First-principles data

Nb2CoAl4 (space group Cm, no. 8), magnetic ordering: ferromagnetic | r2SCAN+rVV10 | density of states within about 0.4 eV of the Fermi level 0.415 states/eV per atom | spin polarisation near the Fermi level -12.06 % | largest spin moment on one atom 1.497 μB
CuFeBr2I2 (space group P1), -2% biaxial strain in the (010) plane | PBEsol | magnetic moment 0.00 μB per atom
Rb2SiH6 (space group Fm-3m, no. 225) | PBEsol | electron effective mass 0.43 electron masses
Sn2BO3Br (space group P321), on the lattice of Pb2BO3Br | MACE-MPA-0 (machine-learned potential) | shear modulus (Hill average) 9.93 GPa | Young's modulus (Hill average) 25.48 GPa | elastic constant C11 49.20 GPa | elastic constant C12 29.43 GPa | elastic constant C13 2.51 GPa | elastic constant C33 27.73 GPa
InGa3Al3As7 (space group R3m, no. 160), under biaxial strain of -2.25% in the (0001) plane | r2SCAN | volume 22.8 Å³ per atom
triclinic Mg2V2O7, +1% uniaxial deformation along [010] | HISS | calculated smallest direct gap 5.409 eV | hole mass (harmonic mean over directions) 3.147 m_e | energy relative to the unstrained cell 0.409 meV/atom | uniaxial stress, positive in tension 1.098 GPa
KPdF6 (space group R-3m, no. 166), -3.6% uniaxial deformation along [1-100] | MACE-MPA-0 (machine-learned potential) | energy relative to the unstrained cell 0.535 meV/atom | uniaxial stress, positive in tension -0.356 GPa
BaCd2 (space group P6/mmm, no. 191) | PBEsol | bulk modulus 25 GPa
Pb2SnTi3O9 (space group P4/mmm, no. 123) | r2SCAN | volume 12.2 Å³ per atom
CaLaCo4Ge4 (space group P4/mmm, no. 123) | PBEsol | calculated band gap 0.00 eV
HfTaSe3Te (space group Pm, no. 6) | r2SCAN+rVV10 | lattice constant a 6.341 Å | lattice constant b 3.653 Å | lattice constant c 12.80 Å | density 8.110 g/cm³ | mean distance to the nearest neighbour 2.647 Å | β of the conventional cell 90.11 °
KNaCu2S2 (space group Cm) | HSE06 | calculated band gap 1.41 eV